DFT results

Compound; Space group; Case; Functional; Remark; Result
ZrS2; -; sheet, -1% biaxial strain in its plane; GFN1-xTB (tight binding); without LO-TO splitting; top optical phonon 292 cm-1
TiMoCS; P-6m2; -; DFT-PBE; -; energy of formation -0.79 eV/atom
ZrSSe; P-3m1; -; PBE+D3(BJ); -; bulk modulus 37 GPa
BiSbSTe2; R3m; -; PET-OMat-S (machine-learned potential); -; energy of formation 0.06 eV/atom